Computed values

r²SCAN shifted to the HSE06 gap gives Zr3Ac2K2O10 in I4/mmm an onset of direct absorption at 1 per μm of 5.48 eV, a calculated onset above band gap of 0.54 eV, an onset of direct absorption at 10 per μm of 6.41 eV, a direct absorption at 589 nm of 0.00 per μm and an efficiency of an ideal solar cell 0.5 μm thick by direct absorption of 0.0 %.

r²SCAN shifted to the HSE06 gap gives GaAlS3 in Cc an onset of direct absorption at 1 per μm of 3.48 eV, a calculated onset above band gap of 0.12 eV, an onset of direct absorption at 10 per μm of 4.56 eV, a direct absorption at 589 nm of 0.00 per μm and an efficiency of an ideal solar cell 0.5 μm thick by direct absorption of 1.4 %.

r²SCAN shifted to the HSE06 gap gives SnP4O12 in Pbcn an onset of direct absorption at 1 per μm of 6.01 eV, a calculated onset above band gap of 0.32 eV, an onset of direct absorption at 10 per μm of 7.52 eV, a direct absorption at 589 nm of 0.00 per μm and an efficiency of an ideal solar cell 0.5 μm thick by direct absorption of 0.0 %.

r²SCAN shifted to the HSE06 gap+SOC predicts that anglesite (PbSO4) in Pnma has an onset of direct absorption at 1 per μm of 5.33 eV, a calculated onset above band gap of 0.29 eV, an onset of direct absorption at 10 per μm of 5.57 eV, a direct absorption at 589 nm of 0.00 per μm and an efficiency of an ideal solar cell 0.5 μm thick by direct absorption of 0.0 %.

r²SCAN shifted to the HSE06 gap gives Ca2(SO3)2·H2O in Pbcn an onset of direct absorption at 1 per μm of 6.93 eV, a calculated onset above band gap of 0.18 eV, an onset of direct absorption at 10 per μm of 7.01 eV, a direct absorption at 589 nm of 0.00 per μm and an efficiency of an ideal solar cell 0.5 μm thick by direct absorption of 0.0 %.

r²SCAN+rVV10 shifted to the HSE06 gap predicts that MgBr2 in P-3m1 has an onset of direct absorption at 1 per μm of 5.70 eV, a calculated onset above band gap of 0.12 eV, an onset of direct absorption at 10 per μm of 6.53 eV, a direct absorption at 589 nm of 0.00 per μm and an efficiency of an ideal solar cell 0.5 μm thick by direct absorption of 0.0 %.

r²SCAN shifted to the HSE06 gap gives NpAcO4 in C2/c an onset of direct absorption at 1 per μm of 3.02 eV, a calculated onset above band gap of 0.15 eV, an onset of direct absorption at 10 per μm of 3.96 eV, a direct absorption at 589 nm of 0.00 per μm and an efficiency of an ideal solar cell 0.5 μm thick by direct absorption of 4.2 %.

r²SCAN+rVV10 shifted to the HSE06 gap predicts that HgLiOCl in Pmma has an onset of direct absorption at 1 per μm of 3.99 eV, a calculated onset above band gap of 0.84 eV, an onset of direct absorption at 10 per μm of 4.48 eV, a direct absorption at 589 nm of 0.00 per μm and an efficiency of an ideal solar cell 0.5 μm thick by direct absorption of 0.5 %.

r²SCAN+rVV10 shifted to the HSE06 gap gives AuBO3 in P21/c an onset of direct absorption at 1 per μm of 2.87 eV, a calculated onset above band gap of 0.18 eV, an onset of direct absorption at 10 per μm of 3.00 eV, a direct absorption at 589 nm of 0.00 per μm and an efficiency of an ideal solar cell 0.5 μm thick by direct absorption of 5.6 %.

r²SCAN shifted to the HSE06 gap predicts that Ba3Y4O9 in R32 has an onset of direct absorption at 1 per μm of 4.96 eV, a calculated onset above band gap of 0.16 eV, an onset of direct absorption at 10 per μm of 5.15 eV, a direct absorption at 589 nm of 0.00 per μm and an efficiency of an ideal solar cell 0.5 μm thick by direct absorption of 0.0 %.

r²SCAN+rVV10 shifted to the HSE06 gap gives LiGa(NH2)4 in P21 an onset of direct absorption at 1 per μm of 4.67 eV, a calculated onset above band gap of 0.07 eV, an onset of direct absorption at 10 per μm of 6.15 eV, a direct absorption at 589 nm of 0.00 per μm and an efficiency of an ideal solar cell 0.5 μm thick by direct absorption of 0.0 %.

r²SCAN shifted to the HSE06 gap predicts that KBi4F13 in I-4 has an onset of direct absorption at 1 per μm of 6.81 eV, a calculated onset above band gap of 0.21 eV, an onset of direct absorption at 10 per μm of 7.01 eV, a direct absorption at 589 nm of 0.00 per μm and an efficiency of an ideal solar cell 0.5 μm thick by direct absorption of 0.0 %.

r²SCAN+rVV10 shifted to the HSE06 gap gives Rb2SbCl3F2 in P-1 an onset of direct absorption at 1 per μm of 4.32 eV, a calculated onset above band gap of 0.58 eV, an onset of direct absorption at 10 per μm of 4.39 eV, a direct absorption at 589 nm of 0.00 per μm and an efficiency of an ideal solar cell 0.5 μm thick by direct absorption of 0.0 %.

r²SCAN shifted to the HSE06 gap gives CaTiS3O12 in R3c an onset of direct absorption at 1 per μm of 4.07 eV, a calculated onset above band gap of 0.04 eV, an onset of direct absorption at 10 per μm of 4.28 eV, a direct absorption at 589 nm of 0.00 per μm and an efficiency of an ideal solar cell 0.5 μm thick by direct absorption of 0.0 %.

r²SCAN+rVV10 shifted to the HSE06 gap predicts that PaCs2Br2Cl4 in C2/m has an onset of direct absorption at 1 per μm of 4.59 eV, a calculated onset above band gap of 1.25 eV, an onset of direct absorption at 10 per μm of 6.32 eV, a direct absorption at 589 nm of 0.00 per μm and an efficiency of an ideal solar cell 0.5 μm thick by direct absorption of 0.1 %.

r²SCAN shifted to the HSE06 gap gives Cs2CaV2O7 in P21/c an onset of direct absorption at 1 per μm of 5.20 eV, a calculated onset above band gap of 0.11 eV, an onset of direct absorption at 10 per μm of 5.29 eV, a direct absorption at 589 nm of 0.00 per μm and an efficiency of an ideal solar cell 0.5 μm thick by direct absorption of 0.0 %.

r²SCAN shifted to the HSE06 gap predicts that AgMnSe2O8 in P-1 has an onset of direct absorption at 1 per μm of 3.81 eV, a calculated onset above band gap of 0.80 eV, an onset of direct absorption at 10 per μm of 4.45 eV, a direct absorption at 589 nm of 0.00 per μm and an efficiency of an ideal solar cell 0.5 μm thick by direct absorption of 1.0 %.

r²SCAN+U shifted to the HSE06 gap gives CrGa2Ac3O9 in P-3m1 an onset of direct absorption at 1 per μm of 5.84 eV, a calculated onset above band gap of 1.23 eV, an onset of direct absorption at 10 per μm of 6.30 eV, a direct absorption at 589 nm of 0.00 per μm and an efficiency of an ideal solar cell 0.5 μm thick by direct absorption of 0.0 %.

r²SCAN shifted to the HSE06 gap predicts that Na3H5Se4O16 in P-1 has an onset of direct absorption at 1 per μm of 6.44 eV, a calculated onset above band gap of 0.55 eV, an onset of direct absorption at 10 per μm of 6.98 eV, a direct absorption at 589 nm of 0.00 per μm and an efficiency of an ideal solar cell 0.5 μm thick by direct absorption of 0.0 %.

r²SCAN shifted to the HSE06 gap predicts that JBW-type SiO2 has an onset of direct absorption at 1 per μm of 9.12 eV, a calculated onset above band gap of 1.92 eV, an onset of direct absorption at 10 per μm of 9.51 eV, a direct absorption at 589 nm of 0.00 per μm and an efficiency of an ideal solar cell 0.5 μm thick by direct absorption of 0.0 %.

r²SCAN shifted to the HSE06 gap predicts that La2MoO10Se2 in P-1 has an onset of direct absorption at 1 per μm of 4.94 eV, a calculated onset above band gap of 0.35 eV, an onset of direct absorption at 10 per μm of 5.48 eV, a direct absorption at 589 nm of 0.00 per μm and an efficiency of an ideal solar cell 0.5 μm thick by direct absorption of 0.0 %.

r²SCAN+U shifted to the HSE06 gap gives VBaRbF6 in P3m1 an onset of direct absorption at 1 per μm of 7.11 eV, a calculated onset above band gap of 3.44 eV, an onset of direct absorption at 10 per μm of 7.64 eV, a direct absorption at 589 nm of 0.00 per μm and an efficiency of an ideal solar cell 0.5 μm thick by direct absorption of 0.1 %.

r²SCAN+rVV10 shifted to the HSE06 gap predicts that Ca[B(OH)4]2·2H2O in P2/c has an onset of direct absorption at 1 per μm of 7.85 eV, a calculated onset above band gap of 0.33 eV, an onset of direct absorption at 10 per μm of 8.66 eV, a direct absorption at 589 nm of 0.00 per μm and an efficiency of an ideal solar cell 0.5 μm thick by direct absorption of 0.0 %.

r²SCAN shifted to the HSE06 gap gives TiLi4Te3O12 in P2 an onset of direct absorption at 1 per μm of 3.40 eV, a calculated onset above band gap of 0.20 eV, an onset of direct absorption at 10 per μm of 3.79 eV, a direct absorption at 589 nm of 0.00 per μm and an efficiency of an ideal solar cell 0.5 μm thick by direct absorption of 1.6 %.

r²SCAN shifted to the HSE06 gap predicts that Ca3Ge(SO4)2(OH)6·3H2O in P63/mmc has an onset of direct absorption at 1 per μm of 7.66 eV, a calculated onset above band gap of 0.88 eV, an onset of direct absorption at 10 per μm of 8.46 eV, a direct absorption at 589 nm of 0.00 per μm and an efficiency of an ideal solar cell 0.5 μm thick by direct absorption of 0.0 %.

r²SCAN shifted to the HSE06 gap predicts that Pa2SrBa3O9 in C2 has an onset of direct absorption at 1 per μm of 5.53 eV, a calculated onset above band gap of 0.34 eV, an onset of direct absorption at 10 per μm of 6.15 eV, a direct absorption at 589 nm of 0.00 per μm and an efficiency of an ideal solar cell 0.5 μm thick by direct absorption of 0.0 %.

r²SCAN+rVV10 shifted to the HSE06 gap predicts that KCaAsI6 in P312 has an onset of direct absorption at 1 per μm of 3.23 eV, a calculated onset above band gap of 0.02 eV, an onset of direct absorption at 10 per μm of 3.32 eV, a direct absorption at 589 nm of 0.00 per μm and an efficiency of an ideal solar cell 0.5 μm thick by direct absorption of 2.6 %.

r²SCAN+rVV10 shifted to the HSE06 gap predicts that BiRbSiS4 in P21/c has an onset of direct absorption at 1 per μm of 3.03 eV, a calculated onset above band gap of 0.32 eV, an onset of direct absorption at 10 per μm of 3.43 eV, a direct absorption at 589 nm of 0.00 per μm and an efficiency of an ideal solar cell 0.5 μm thick by direct absorption of 4.2 %.

r²SCAN shifted to the HSE06 gap predicts that RuYF6 in R-3 has an onset of direct absorption at 1 per μm of 2.81 eV, a calculated onset above band gap of 0.12 eV, an onset of direct absorption at 10 per μm of 7.15 eV, a direct absorption at 589 nm of 0.00 per μm and an efficiency of an ideal solar cell 0.5 μm thick by direct absorption of 1.9 %.

r²SCAN shifted to the HSE06 gap gives Er3GaS6 in Cmc21 (remark: 4f levels left out) an onset of direct absorption at 1 per μm of 3.34 eV, a calculated onset above band gap of 0.24 eV, an onset of direct absorption at 10 per μm of 3.94 eV, a direct absorption at 589 nm of 0.00 per μm and an efficiency of an ideal solar cell 0.5 μm thick by direct absorption of 2.1 %.

r²SCAN+U shifted to the HSE06 gap predicts that FeThF6 in I4/mmm has an onset of direct absorption at 1 per μm of 4.48 eV, a calculated onset above band gap of 0.64 eV, an onset of direct absorption at 10 per μm of 6.23 eV, a direct absorption at 589 nm of 0.00 per μm and an efficiency of an ideal solar cell 0.5 μm thick by direct absorption of 0.0 %.

r²SCAN shifted to the HSE06 gap predicts that NaBaScF6 in P-31c has an onset of direct absorption at 1 per μm of 9.30 eV, a calculated onset above band gap of 0.13 eV, an onset of direct absorption at 10 per μm of 9.40 eV, a direct absorption at 589 nm of 0.00 per μm and an efficiency of an ideal solar cell 0.5 μm thick by direct absorption of 0.0 %.